First-principles data

Calculations on Fe3Ga2SiGe3 (Cmcm) with r2SCAN yield an atomic volume of 13.2 Å³/atom.
With PBEsol, we obtain for substitutional Zn on the Al site (ZnAl) (next to 8 Al, 2 Nb, 1 Ta and 1 W) in TaNbWAl9 (Fmm2) (1 out of 27) a DOS near E_F (about ±0.4 eV) of 0.282 states/eV per atom.
Calculations on the americium trichloride (0001) surface (P6_3/m) (8.2 Å thick film) with PBEsol+SOC (remark: doubtful) yield a work function φ of 5.76 eV.
Calculations on substitutional Y on the Ba site (YBa) in cubic barium zirconium oxide (1 out of 8) with PBEsol yield a unit-cell parameter a of 4.155 angstrom, a mean dopant–neighbour distance over the 12 closest atoms of 2.840 angstrom and a ΔV/V (per-atom volumes) of -1.858 %.
Calculations on substitutional Sb on the P site (SbP) in tricopper phosphide (P6_3cm) (1 out of 6) with HSE06 yield a DOS near E_F (about ±0.4 eV) of 0.093 states/eV per atom.
Calculations on Co5Al (P-62m) with SevenNet-0 (machine-learned potential) yield a formation energy from the elements of -0.18 eV/atom.
With HISS, we obtain for the SrRuPF (100) surface (P4/nmm) (8.0 Å thick film) a DOS near E_F (about ±0.2 eV) of 0.229 states/eV per atom.
With HSE06, we obtain for substitutional Sc on the Ta site (ScTa) (next to 12 Co) in Ta3RhCo8 (P2/m) (1 out of 6) a substitutional energy of 0.46 eV.
With PBEsol, we obtain for substitutional Pt on the Pd site (PtPd) in ZrPd2O6 (P-31m) (1 out of 6) a substitutional energy of -0.41 eV.
With PBEsol, we obtain for substitutional Nb on the vanadium site (Nb_V) in Ti3VC2P2 (P3m1) (1 out of 4) a DOS near E_F (about ±0.4 eV) of 0.448 states/eV per atom.
Calculations on the Ba2CaAg2S4 (010) surface (C2/m) (6.1 Å thick film) with SOGGA yield a VBM depth below vacuum of 3.27 eV.
Calculations on the Mg2Rh3In (100) surface (Cmmm) (11.0 Å thick film) with HSE06 yield a work function φ of 4.34 eV.
With r2SCAN+SOC, we obtain for substitutional Al on the Si site (Al_Si) in LaV2Si2C (P4/mmm) (1 out of 8) a substitutional energy of 0.69 eV.
Calculations on Ta2Ru3Al (P4/mmm) with optB88-vdW (remark: doubtful: it includes the strain energy of another functional's geometry) yield a formation energy from the elements of -0.52 eV/atom.
With optB88-vdW, we obtain for Mo2WAl (P4/mmm) a DOS near E_F (about ±0.4 eV) of 0.930 states/eV per atom.
Calculations on a neutral Cd vacancy (VCd) (site 2 of 3) in Cd3HgZn3S7 (R3m) (supercell size: 42 atoms, reference: pure elements) with SevenNet-0 (machine-learned potential) yield a defect formation energy of 2.94 eV.
With WC, we obtain for the Hf3Mn2Ag (110) surface (P4/mmm) (4.4 Å thick film) a work function φ of 3.50 eV.
Calculations on the RbKBi2O4 (100) surface (C2) (16.3 Å thick film) with HISS+SOC yield a calculated lowest direct band-gap energy E_dir of 3.328 eV.
Calculations on the TaPd2 (001) surface (I4/mmm) (4.2 Å thick film) with LDA yield a DOS near E_F (about ±0.2 eV) of 1.418 states/eV per atom.
Calculations on Ti4Sb4TeSe3 (C2) with SCAN+rVV10 (remark: doubtful: it includes the strain energy of another functional's geometry) yield a formation energy from the elements of -0.69 eV/atom.
Calculations on the (110) surface of NbW4Mo5 (P4/mmm) (8.9 Å film) with r2SCAN+SOC yield a specific surface energy of 3.17 J m-2.
Calculations on the SrZrPt2 (110) surface (P4/mmm) (12.0 Å thick film) with HSE06 (remark: doubtful: it includes the strain energy of another functional's geometry) yield a specific surface energy of 0.89 J m-2.
With PBEsol, we obtain for the nickel monoaluminide (11-20) surface (P3m1) (4.1 Å thick film) a specific surface energy of 1.86 J m-2.
With vdW-DF3-opt2, we obtain for Ti2CrRh (P4/mmm) a DOS near E_F (about ±0.2 eV) of 0.801 states/eV per atom and an avg. Fermi velocity v_F of 3.155 10⁵ m/s.